Simulation summary

Task: estimate the r²SCAN result for Cd6S3Se2Te (space group R3m, #160).
Answer: crystal density 5.211 g/cm³, avg. NN distance r_NN 2.595 Å, cell parameter a 4.295 Å, c-axis length 63.20 Å and average of the 4 shortest interatomic distances from the Cd site 2.635 Å

Q: What does r²SCAN give for Ta3Ru (space group Fm-3m, #225)?
A: The crystal density is 16.09 g/cm³, the avg. NN distance r_NN is 2.784 Å, the cell parameter a is 6.430 Å and the average of the 8 shortest interatomic distances from the Ru site is 2.784 Å.

Q: What does r²SCAN give for Pb3Si11 (space group I-4m2, #119)?
A: The crystal density is 4.655 g/cm³, the avg. NN distance r_NN is 2.440 Å, the cell parameter a is 4.038 Å, the c-axis length is 40.70 Å and the average of the 4 shortest interatomic distances from the Pb site is 2.622 Å.

Task: estimate the r²SCAN result for NbTi3Si2Ge2 (space group Pmmm, #47).
Answer: crystal density 5.843 g/cm³, avg. NN distance r_NN 2.606 Å, cell parameter a 3.638 Å, cell length b 4.553 Å, c-axis length 7.514 Å and average of the 12 shortest interatomic distances from the Nb site 2.838 Å

In the lab, unstrained Nb3Ge (β-W type, Pm-3n) shows a density of 8.47 g/cm³ (X-ray density).
Task: estimate the r²SCAN result for A15 niobium-germanium (under uniaxial strain of +1.5% in the [110] direction).
Answer: crystal density 8.519 g/cm³, avg. NN distance r_NN 2.649 Å, distance from germanium to the furthest atom in its first coordination sphere 2.893 Å and average transverse strain -0.525 %

Task: estimate the r²SCAN result for Heusler MnCo2Sn (under uniaxial strain of +1.5% in the [110] direction).
Answer: crystal density 9.118 g/cm³, avg. NN distance r_NN 2.570 Å, minimum distance from Co to its nearest neighbors 2.568 Å, distance from cobalt to the furthest atom in its first coordination sphere 2.599 Å and average transverse strain -0.376 %

Task: estimate the r²SCAN result for Al6N4PAs (space group P3m1, #156).
Answer: crystal density 3.310 g/cm³, avg. NN distance r_NN 1.986 Å, cell parameter a 3.355 Å and c-axis length 16.66 Å

Task: estimate the PBEsol result for Ir2PdGa (space group P4/mmm, #123).
Answer: crystal density 16.49 g/cm³, avg. NN distance r_NN 2.638 Å, cell parameter a 4.377 Å, c-axis length 2.946 Å and average of the 8 shortest interatomic distances from the Pd site 2.638 Å

Task: estimate the r²SCAN result for GaPTe2 (space group R-3m, #166).
Answer: crystal density 6.044 g/cm³, avg. NN distance r_NN 2.882 Å, cell parameter a 4.092 Å, c-axis length 20.23 Å and average of the 6 shortest interatomic distances from the P site 2.862 Å

Q: What does r²SCAN give for Y2Ru2Zn (space group Immm, #71)?
A: The crystal density is 7.448 g/cm³, the avg. NN distance r_NN is 2.677 Å, the cell parameter a is 4.304 Å, the cell length b is 5.523 Å, the c-axis length is 8.354 Å and the average of the 15 shortest interatomic distances from the Y site is 3.243 Å.

Task: estimate the r²SCAN result for Sr2AgO2I (space group R-3m, #166).
Answer: crystal density 4.902 g/cm³, avg. NN distance r_NN 2.405 Å, cell parameter a 4.081 Å, c-axis length 31.14 Å and average of the 6 shortest interatomic distances from the I site 3.462 Å

Task: estimate the r2SCAN+rVV10 result for W3Te5Se (space group Cm, #8).
Answer: crystal density 9.311 g/cm³, avg. NN distance r_NN 2.639 Å, cell parameter a 6.066 Å, cell length b 10.50 Å, c-axis length 7.374 Å and lattice parameter β (conventional cell) 105.6 °

Q: What does r²SCAN give for ZnTa2Se6 (space group P42/mnm)?
A: The crystal density is 7.063 g/cm³, the avg. NN distance r_NN is 2.542 Å, the cell parameter a is 6.174 Å, the c-axis length is 11.12 Å and the average of the 3 shortest interatomic distances from the Se site is 2.573 Å.

Task: estimate the r²SCAN result for Hg2Be3S2Te3 (space group Imm2, #44).
Answer: crystal density 6.163 g/cm³, avg. NN distance r_NN 2.425 Å, cell parameter a 3.959 Å, cell length b 4.018 Å, c-axis length 29.64 Å and average of the 4 shortest interatomic distances from the Be site 2.347 Å

Task: estimate the r²SCAN result for GaAl2N2P (space group P21).
Answer: crystal density 3.793 g/cm³, avg. NN distance r_NN 1.987 Å, cell parameter a 5.813 Å, cell length b 5.433 Å, c-axis length 5.817 Å and lattice parameter β (conventional cell) 119.5 °

Task: estimate the PBEsol result for Ag2GaBTe2Se2 (space group C2).
Answer: crystal density 6.155 g/cm³, avg. NN distance r_NN 2.316 Å, cell parameter a 8.442 Å, cell length b 10.73 Å, c-axis length 5.830 Å and lattice parameter β (conventional cell) 133.5 °

Q: What does r²SCAN give for Zr4RhGa (space group I422)?
A: The crystal density is 7.471 g/cm³, the avg. NN distance r_NN is 2.791 Å, the cell parameter a is 6.683 Å, the c-axis length is 5.350 Å and the average of the 10 shortest interatomic distances from the Rh site is 2.814 Å.

Task: estimate the r²SCAN result for Sn5Se3Te2 (space group C2/m, #12).
Answer: crystal density 6.165 g/cm³, avg. NN distance r_NN 2.998 Å, cell parameter a 14.37 Å, cell length b 4.356 Å, c-axis length 10.73 Å and lattice parameter β (conventional cell) 119.5 °

Task: estimate the r2SCAN+D3(BJ) result for HfSnO4 (space group C2/m, #12).
Answer: crystal density 7.319 g/cm³, avg. NN distance r_NN 2.089 Å, cell parameter a 10.70 Å, cell length b 3.209 Å, c-axis length 5.593 Å and lattice parameter β (conventional cell) 121.4 °

Task: estimate the r²SCAN result for IrCoGeSi (space group Pmn21, #31).
Answer: crystal density 10.79 g/cm³, avg. NN distance r_NN 2.343 Å, cell parameter a 3.166 Å, cell length b 5.480 Å, c-axis length 6.245 Å and average of the 10 shortest interatomic distances from the Co site 2.611 Å

Q: What does HSE06 give for CdSnSeO6 (space group P312, #149)?
A: The crystal density is 6.179 g/cm³, the avg. NN distance r_NN is 1.886 Å, the cell parameter a is 5.103 Å, the c-axis length is 4.838 Å and the average of the 6 shortest interatomic distances from the Sn site is 2.044 Å.

Task: estimate the r²SCAN result for MnPdNi10 (space group C2/m, #12).
Answer: crystal density 9.259 g/cm³, avg. NN distance r_NN 2.458 Å, cell parameter a 7.111 Å, cell length b 7.105 Å, c-axis length 5.605 Å and lattice parameter β (conventional cell) 108.6 °

Q: What does PBEsol give for BaRuFeSe6 (space group P312)?
A: The crystal density is 5.740 g/cm³, the avg. NN distance r_NN is 2.486 Å, the cell parameter a is 6.614 Å, the c-axis length is 5.865 Å and the average of the 2 shortest interatomic distances from the Se site is 2.394 Å.

Task: estimate the r²SCAN result for Cs2Li2ThO4 (space group C2/m, #12).
Answer: crystal density 6.070 g/cm³, avg. NN distance r_NN 2.255 Å, cell parameter a 12.97 Å, cell length b 3.678 Å, c-axis length 7.050 Å and lattice parameter β (conventional cell) 110.5 °